Task: estimate the at 0 K, r²SCAN result for NaSrSbF₆ (space group P3).
Answer: largest clamped Pockels coefficient r 6.05 pm/V, clamped n³r in the best direction 24.4 pm/V and largest clamped n³r over the permittivity along the field 1.96 pm/V

Task: estimate the at 0 K, r²SCAN result for AgAlTe2 (space group P-4m2).
Answer: largest clamped Pockels coefficient r 3.23 pm/V, largest clamped n³r 67.5 pm/V and clamped n³r over the permittivity along the field in the best direction 7.10 pm/V

Task: estimate the at 0 K, r²SCAN+rVV10 result for Hg₂SiTe₄ (space group I4̄).
Answer: largest clamped Pockels coefficient r 10.38 pm/V, largest clamped n³r 412.2 pm/V and clamped n³r over the permittivity along the field in the best direction 22.89 pm/V

Q: What does at 0 K, r²SCAN+rVV10 give for Te₂SO₇ (space group Pmn2₁)?
A: The largest clamped Pockels coefficient r is 9.31 pm/V, the largest clamped n³r is 70.9 pm/V and the clamped n³r over the permittivity along the field in the best direction is 4.54 pm/V.

Q: What does at 0 K, r²SCAN+rVV10 give for AgAuO₃ (space group Cc)?
A: The largest clamped Pockels coefficient r is 7.46 pm/V, the largest clamped n³r is 211.6 pm/V and the clamped n³r over the permittivity along the field in the best direction is 20.28 pm/V.

Task: estimate the at 0 K, r²SCAN result for AgInSiS4 (space group I-4).
Answer: largest clamped Pockels coefficient r 6.07 pm/V, largest clamped n³r 76.5 pm/V and clamped n³r over the permittivity along the field in the best direction 8.80 pm/V

Q: What does at 0 K, r²SCAN+rVV10 give for PbZn₂S₃ (space group Pmn2₁)?
A: The largest clamped Pockels coefficient r is 4.37 pm/V, the clamped n³r in the best direction is 74.4 pm/V and the largest clamped n³r over the permittivity along the field is 5.80 pm/V.

Q: What does at 0 K, r²SCAN give for BaTaO₂N (space group Ima2)?
A: The largest clamped Pockels coefficient r is 32.36 pm/V, the largest clamped n³r is 551.1 pm/V and the clamped n³r over the permittivity along the field in the best direction is 16.65 pm/V.

Q: What does at 0 K, r²SCAN give for hexagonal BiPO₄ (space group P3₁21)?
A: The largest clamped Pockels coefficient r is 7.13 pm/V, the largest clamped n³r over the permittivity along the field is 1.99 pm/V and the clamped n³r in the best direction is 42.7 pm/V.

Q: What does at 0 K, r²SCAN give for GeB₅O₇F₃ (space group Cc)?
A: The largest clamped Pockels coefficient r is 6.74 pm/V, the clamped n³r in the best direction is 30.3 pm/V and the largest clamped n³r over the permittivity along the field is 4.16 pm/V.

Task: estimate the at 0 K, r²SCAN result for NaAsP2Se6 (space group R3).
Answer: largest clamped Pockels coefficient r 6.61 pm/V, largest clamped n³r 146.2 pm/V and clamped n³r over the permittivity along the field in the best direction 6.52 pm/V

Q: What does at 0 K, r²SCAN+rVV10 give for LiInGeTe₄ (space group Pc)?
A: The largest clamped Pockels coefficient r is 13.01 pm/V, the largest clamped n³r is 346.1 pm/V and the clamped n³r over the permittivity along the field in the best direction is 29.34 pm/V.